Calculated properties

According to optB88-vdW//rev-vdW-DF2, the reaction Ru(PhEt)(chd)(g) + 8 NH3(g) → Ru(s) + C6H6(g) + 8 HCN(g) + 14 H2(g) (PhEt: ethylbenzene, chd: 1,3-cyclohexadiene) (remark: this method missed its lab check, putting depositions too far uphill) has an E_elec(products) − E_elec(reactants) of 16.25 eV, a reaction free energy at 200 °C with each gas at 1 bar of 3.94 eV, a reaction free energy at 300 °C with each gas at 1 bar of 2.05 eV and a reaction free energy at 400 °C with each gas at 1 bar of 0.13 eV.
According to PBEsol ΔSCF on r2SCAN+rVV10 geometries, a surface Hf atom (bonded to 5 O, and to F of the adsorbate; 1.0 Å below the adsorbate-free surface's top heavy atom) beside the adsorbed product of the step MoF6 → MoF5* + F* on bare m-HfO₂(1̄11) surface (coverage 0.76 per nm²) (remark: its lab check passed, but had no case like this; the product may have lower forms; less sure for a transition metal in a compound) has an EB(Hf 4f7/2) − EB(substrate Hf 4f7/2) of 0.53 eV.
According to r2SCAN+rVV10, a shorted capacitor of polar (Pca21) Hf0.5Zr0.5O2 (111) between Mo-ended MoN(0001) electrodes (6 cation planes thick, ordered alloy, NiAs-type MoN strained to fit the film, abrupt single-domain model, polarization counted from cubic fluorite, planes counted from the interface that the polarization points away from) (remark: not checked against measurements; the electrode is strained by up to 5.4%) has a plane-resolved DOS at E = EF in cation plane no. 1 of 0.053 per eV per cation, a plane-resolved DOS at E = EF in cation plane no. 2 of 0.0031 per eV per cation, a plane-resolved DOS at E = EF in cation plane no. 3 of 0.00019 per eV per cation, a plane-resolved DOS at E = EF in cation plane no. 4 of 0.00038 per eV per cation, a plane-resolved DOS at E = EF in cation plane no. 5 of 0.0091 per eV per cation and a plane-resolved DOS at E = EF in cation plane no. 6 of 0.16 per eV per cation.
According to ωB97X-D3(BJ), gaseous ZnMe(GeH3)⁻ (doublet, anion of: (germyl)(methyl)zinc) has an internuclear separation R(Zn–C) of 2.033 Å, an internuclear separation R(Zn–Ge) of 2.490 Å and a C–Zn–Ge angle of 125 deg.
According to DFT (r2SCAN), an O atom (bonded to 4 Zn; 2.77 Å from the defect) at an O vacancy holding two H (charge 0; as two H on metals; the missing O was bonded to 2 Ga and 1 Zn; nearest metals Ga at 1.8 Å, Zn at 2.0 Å, Zn at 2.5 Å, Zn at 2.6 Å and Zn at 3.5 Å) in amorphous ternary oxide containing gallium and zinc in a mole ratio of 1 to 2 (remark: not checked against measurements; a learned potential made the glass; includes a lasting rearrangement of the glass; with the core hole its sign may differ) has an O 1s binding energy shift in the initial-state approximation, relative to the O mean in the pristine film of -0.03 eV and a change in the atom's initial-state O 1s binding energy on introducing the defect of -0.12 eV.
According to r2SCAN-D4//ωB97X-D3(BJ), gas-phase negative ion formation via e⁻ + ZrF(OH)₂ → Zr(OH)₂ + F⁻ (remark: not checked against measurements; a ground state's spin is unsure) has a thermodynamic energy threshold E_thr at 0 K of 3.65 eV.
At the r2SCAN+rVV10 level, the reaction Hf(NMe2)4 → C8H23HfN4* + H* (by C-H scission; Hf(NMe2)4 = tetrakis(dimethylamido)hafnium) at a full inhibitor layer of 3-hexyne (bound by hexyne → C6H9* + ½ H2; 3.4 per nm²), less one molecule per cell, on bare Co(0001) surface (1.47 nm² cell) shows a Bader partial charge on the reacting Co atom in the transition-state structure of 0.09 e, a Bader partial charge on the reacting C atom in the transition-state structure of 0.34 e and a Bader partial charge on the reacting H atom in the transition-state structure of -0.17 e.
According to transition-state theory on ωB97M-V//r2SCAN+rVV10, the reaction Co(CO)3(NO) → Co(CO)2(NO)* + CO on amorphous Si3N4 with 4.3 NH2 and 4.3 NH per nm² (1.16 nm² cell, gas at 10 Pa) (remark: r2SCAN+rVV10 missed its lab check on sticking probabilities; its edge-sharing tetrahedra may be unusually reactive; its electronic state is in doubt; one patch of a glass that a learned potential made; the adsorbed and transition states count from slightly different forms of the surface; the slab has a lower form) has an Arrhenius activation energy for reaction from the adsorbed state (250 °C) of 0.93 eV and a log10[k(250 °C)/s⁻¹] for the adsorbed precursor state reacting of 3.8.
According to PBEsol ΔSCF on r2SCAN+rVV10 geometries, a C atom (bonded to H and 2 C; one of 4 alike) of intact adsorbed MgCp2 on pristine Ir(111) (coverage 0.98 per nm²) (remark: its lab check passed, but had no case like this; partly dissociated, with a bond stretched by over 18%) has a C 1s core-level binding energy (CLBE, Fermi-level reference, aligned to one measured peak) of 283.89 eV.
At the HISS level, O in an interstitial position in 4H-CSi (net spin 1 μB at charge +1 and 0 μB at charge 0, in a metastable form at charge 0) (remark: from an extrapolated curve; such values missed their lab check) shows a reorganization energy in charge state +1, from the optimized geometry of charge state 0 of 1.50 eV and a dimensionless Huang–Rhys coupling constant S for the defect relaxing in charge state +1 from its charge 0 geometry of 32.
According to optB88-vdW//rev-vdW-DF2, the reaction TiCl4(g) + 5/2 [AlI3]2(g) + 7/2 H2(g) → TiAl(s) + 4 AlClI2(g) + 7 HI(g) (remark: this method missed its lab check, putting depositions too far uphill) has an E_elec(products) − E_elec(reactants) of 9.38 eV, a reaction free energy at 200 °C with each gas at 1 bar of 5.88 eV, a reaction free energy at 300 °C with each gas at 1 bar of 5.23 eV and a reaction free energy at 400 °C with each gas at 1 bar of 4.59 eV.
According to r2SCAN-D4//ωB97X-D3(BJ), the gas-phase dissociative electron attachment e⁻ + IrOBr → IrO⁻ + Br (remark: not checked against measurements) has a thermodynamic energy threshold E_thr at 0 K of 1.55 eV.
According to CCSD(T)//ωB97X-D3(BJ), the gas-phase dissociative ionization e⁻ + HNSi → NH + Si⁺ + 2 e⁻ (parent molecule: iminosilylene) (remark: not checked against measurements) has a thermodynamic energy threshold E_thr at 0 K of 14.61 eV.
At the hybrid DFT (HSE06) level, an oxygen vacancy close to the interface between amorphous Al₂O₃ and (2̄01) β-Ga₂O₃ (1.0 Å into the amorphous Al2O3 from interface 2, at a site bonded to 3 Al) (remark: one site in one model) shows a net spin magnetic moment in charge state 0 of 0.00 Bohr magnetons and a closest Al–Al distance across the vacancy at charge 0 of 2.65 Å.
According to DFT (r2SCAN), Pt on Ga's site in beta-Ga2O3 in C2/m (on the 4i site with 6 O neighbours at a mean 2.00 Å) has a nearest-neighbor Pt-O distance (charge state +2) of 1.96 Å, an off-center distance of the Pt dopant, charge state +2 of 0.08 Å, a nearest-neighbor Pt-O distance (charge state +1) of 2.01 Å and an off-center distance of the Pt dopant, charge state +1 of 0.09 Å.
At the r2SCAN + transition-state theory with a kT/h prefactor level, silicon dangling bond with two Si neighbors and one O neighbor, near the interface between Si(001) and HfO₂ (0.4 Å into the Si from interface 1, the upper (001) face of Si against HfO2, total charge 0, reaction: Si• + H2O → Si-OH + H) (remark: one path at one site in one model; the released atom ends up bonded, not free; not checked against measurements) shows a log₁₀ of the forward reaction rate (s⁻¹) including zero-point energy at 125 °C of -2.1, a log₁₀ of the forward reaction rate (s⁻¹) including zero-point energy at 400 °C of 4.2, a log10 of the backward rate constant in s⁻¹, including ZPE correction, at 125 °C of -7.4 and a log10 of the backward rate constant in s⁻¹, including ZPE correction, at 400 °C of 1.1.